Computed values

Formula & Space group & Case & Functional & Remark & Result \\
\hline
Hf5Pd & Cmmm & -0.5% uniaxial strain along [100] & PBEsol & - & mean density of states in a window of roughly ±0.2 eV centred on E$_{F}$ 1.161 states/eV per atom; ΔE vs. the undeformed cell 0.139 meV per atom; uniaxial stress σ (positive in tension) -0.397 GPa \\
Nb$_{6}$GaSn & Pm-3 & lattice parameters set to Nb$_{6}$GaGe values & SCAN & - & mean density of states in a window of roughly ±0.2 eV centred on E$_{F}$ 1.397 states/eV per atom \\
Co4Cu3Ni & Immm & - & r2SCAN & - & mean density of states in a window of roughly ±0.2 eV centred on E$_{F}$ 0.690 states/eV per atom; DOS spin polarization near E$_{F}$ -60.86 %; maximum spin magnetic moment on a single atom 1.968 μ_B \\
HfNbGaC & Pm & lattice parameters set to TaNbGaC values & r2SCAN & - & mean density of states in a window of roughly ±0.2 eV centred on E$_{F}$ 0.355 states/eV per atom \\
Rh$_{3}$Pt$_{2}$Ni & C2/m & - & OFR2 & - & mean density of states in a window of roughly ±0.2 eV centred on E$_{F}$ 1.584 states/eV per atom; DOS spin polarization near E$_{F}$ -3.61 %; maximum spin magnetic moment on a single atom 0.782 μ_B \\
Y2ZrIr3 & P4/mmm & +1% biaxial strain in the (001) plane & BLYP & doubtful & mean density of states in a window of roughly ±0.2 eV centred on E$_{F}$ 0.564 states/eV per atom \\
Hf3TaC2N2 & R-3m & - & BLYP & - & mean density of states in a window of roughly ±0.2 eV centred on E$_{F}$ 0.278 states/eV per atom \\
TiPtTe$_{4}$ & P2/m & at p = 6 GPa & OFR2 & - & mean density of states in a window of roughly ±0.2 eV centred on E$_{F}$ 0.564 states/eV per atom \\
CoNi$_{2}$InSb & P-6m2 & under uniaxial strain of -0.75% in the [1-100] direction & PBEsol & - & mean density of states in a window of roughly ±0.2 eV centred on E$_{F}$ 0.881 states/eV per atom; ΔE vs. the undeformed cell 0.382 meV per atom; uniaxial stress σ (positive in tension) -1.085 GPa \\
Co2Si & P63/mmc & - & r2SCAN & - & mean density of states in a window of roughly ±0.2 eV centred on E$_{F}$ 0.742 states/eV per atom \\
ZrFeRhGa & F-43m & - & LDA & - & mean density of states in a window of roughly ±0.2 eV centred on E$_{F}$ 0.183 states/eV per atom; avg. Fermi velocity v$_{F}$ 2.847 10⁵ m/s \\
AlBiS & Cmc2$_{1}$ & (001) plane strained biaxially by -1% & vdW-DF & - & mean density of states in a window of roughly ±0.2 eV centred on E$_{F}$ 0.141 states/eV per atom; mean biaxial stress (tension positive) -0.807 GPa \\
Fe$_{2}$PtAu$_{3}$Ir$_{2}$ & Pmmm & (010) plane strained biaxially by +1.6% & PBEsol & - & mean density of states in a window of roughly ±0.2 eV centred on E$_{F}$ 1.024 states/eV per atom; DOS spin polarization near E$_{F}$ -48.71 %; maximum spin magnetic moment on a single atom 3.159 μ_B; ΔE vs. the undeformed cell 5.236 meV per atom; mean biaxial stress (tension positive) 3.406 GPa \\
ZnLa2C2 & I4/mmm & - & PBEsol & - & mean density of states in a window of roughly ±0.2 eV centred on E$_{F}$ 0.312 states/eV per atom \\
MgCd3S3Se & Pmmm & +1.5% biaxial strain in the (100) plane & LDA & - & mean density of states in a window of roughly ±0.2 eV centred on E$_{F}$ 0.089 states/eV per atom \\
PbSi$_{8}$C & R3m & - & r2SCAN+SOC & doubtful & mean density of states in a window of roughly ±0.2 eV centred on E$_{F}$ 0.110 states/eV per atom \\
Fe$_{2}$Pd$_{7}$ & P-31m & - & r2SCAN & - & mean density of states in a window of roughly ±0.2 eV centred on E$_{F}$ 0.642 states/eV per atom; DOS spin polarization near E$_{F}$ -59.38 %; maximum spin magnetic moment on a single atom 3.524 μ_B \\
Mn$_{2}$CoAl$_{3}$ & P4/mmm & (001) plane strained biaxially by +3% & r2SCAN-L & - & mean density of states in a window of roughly ±0.2 eV centred on E$_{F}$ 0.517 states/eV per atom; DOS spin polarization near E$_{F}$ -58.72 %; maximum spin magnetic moment on a single atom 2.057 μ_B \\
TiO & P-62m & - & LDA & - & mean density of states in a window of roughly ±0.2 eV centred on E$_{F}$ 0.178 states/eV per atom \\
Ni$_{6}$AgAu & P4/mmm & NM calculation & MN15-L & - & mean density of states in a window of roughly ±0.2 eV centred on E$_{F}$ 2.181 states/eV per atom \\
Zr$_{4}$Al & I4/mmm & - & LDA & - & mean density of states in a window of roughly ±0.2 eV centred on E$_{F}$ 1.169 states/eV per atom \\
NiAs-type palladium monotelluride & - & - & HSEsol & - & mean density of states in a window of roughly ±0.2 eV centred on E$_{F}$ 0.346 states/eV per atom; avg. Fermi velocity v$_{F}$ 7.391 10⁵ m/s \\
PbWS2Se2 & P-3m1 & - & LDA & - & mean density of states in a window of roughly ±0.2 eV centred on E$_{F}$ 0.390 states/eV per atom \\
MgZr4N5 & Immm & -1.5% biaxial strain in the (001) plane & r2SCAN & - & mean density of states in a window of roughly ±0.2 eV centred on E$_{F}$ 0.234 states/eV per atom; ΔE vs. the undeformed cell 8.900 meV per atom; mean biaxial stress (tension positive) -8.210 GPa \\